formula & functional & remark & dissociation energy at 0 K [eV] \\
\hline
gas-phase dissociation MoCl(OMe)⁺ → Mo(OMe) + Cl⁺ & ωB97M-V//ωB97X-D3(BJ) & not checked against measurements & 9.88 \\
the gas-phase dissociation RhCl3⁺ → RhCl2 + Cl⁺ & ωB97M-V//ωB97X-D3(BJ) & not checked against measurements; a ground state's spin is unsure & 4.62 \\